DFT results

| Formula | Symmetry | Functional | Remark | Result |
|---|---|---|---|---|
| DyNi₄Si | Cmmm, #65 | r²SCAN | - | permittivity at 633 nm (ε1) -7.4; permittivity at 633 nm (ε2) 17 |
| MgTa₂Co₂ | P4/mbm, #127 | r²SCAN | - | interband ε2 (0.5 eV) 61; interband ε2 (0.75 eV) 40; interband ε2 (1 eV) 30; interband ε2 (1.25 eV) 26; interband ε2 (1.5 eV) 29; interband ε2 (2 eV) 24 |
| La₃TiP₅ | P6₃/mcm, #193 | r²SCAN | metallic, and in good metals electrons carry most of the heat | bulk over shear modulus 1.76; longitudinal sound speed 5.12 km/s; transverse sound speed 2.91 km/s; mean sound speed 3.24 km/s; Debye temperature 347 K; minimum lattice thermal conductivity 0.79 W/(m K) |
| La₃Ir₂Ga₃ | C2/m, #12 | r²SCAN | - | resistivity times mean free path along worst axis 31.3 ×10⁻¹⁶ Ω m² |
| DyErCl₆ | C2, #5 | r²SCAN+rVV10 | - | electron mass (along b) 1.0 m_e; electron mass (at 9° from [101]) 1.2 m_e; electron mass (at 13° from [10−1]) 2.0 m_e |
| Ta₃Ni₂₀B₆ | Fm-3m, #225 | r²SCAN | - | states at Fermi level with spin-orbit coupling 0.63 per eV per atom; cohesive energy with spin-orbit coupling 5.59 eV/atom |
| BiMgIrO₆ | P-31c, #163 | r²SCAN | - | shear modulus 62.5 GPa; Young's modulus 160 GPa; Poisson ratio 0.28; density 8.03 g/cm³; hydrostatic bulk modulus 110 GPa; universal anisotropy index 0.64 |
| YAc₂MoO₆ | P2₁/c, #14 | r²SCAN+U | - | field gradient Vzz (Y) 1.49 ×10²¹ V/m²; field gradient's asymmetry (Y) 0.32; field gradient Vzz (Ac) -27.5 ×10²¹ V/m²; field gradient's asymmetry (Ac) 0.16; field gradient Vzz (Mo) -0.59 ×10²¹ V/m²; field gradient's asymmetry (Mo) 0.79 |
| BiMn₂O₆ | P-31m, #162 | r²SCAN+U | - | Curie Weiss temperature 68 K |
| CoPuO₄ | Cmmm, #65 | r²SCAN+U | - | states at Fermi level with spin-orbit coupling 0.15 per eV per atom |
| CsTlNpBr6 | P-31c | r²SCAN+U | - | electrons per atom (filled shells, Np 5f) 3.8; band centre from the valence band top (filled shells, Np 5f) -1.10 eV; electrons per atom (filled shells, Br 4p) 5.4; band centre from the valence band top (filled shells, Br 4p) -1.31 eV |
| HfMn₄In | F-43m, #216 | r²SCAN | - | volume 16.1 Å³/atom |
| Ti₄Ge₃Si | P2₁/m, #11 | r²SCAN | - | resistivity times mean free path along worst axis 43.2 ×10⁻¹⁶ Ω m² |
| Mg₂GaAl | P2₁/m, #11 | r²SCAN | - | unscreened plasma energy of free electrons 6.30 eV; least unscreened plasma energy over polarisations 4.54 eV; lowest plasmon 13.04 eV; sunlight absorbed by an opaque piece 33 %; daylight through a 10 nm film 8 %; width of hyperbolic range 0.24 eV |
| CaCoTeO₅ | C2/c, #15 | r²SCAN+U shifted to the HSE06 gap | - | refractive index at 589 nm (at 9° from c) 1.91; refractive index at 589 nm (nearly perpendicular to the bc plane) 1.95; refractive index at 589 nm (along b) 1.97 |
| C₁₃H₁₆Br₂Zr | P-1, #2 | r²SCAN+rVV10 | - | electron density of states mass 8.2 m_e; effective density of conduction states at 300 K 5.9e+20 per cm³; distance to the next conduction band 0.00 eV; hole mass 7.5 m_e; hole density of states mass 5.5 m_e; effective density of valence states at 300 K 3.3e+20 per cm³ |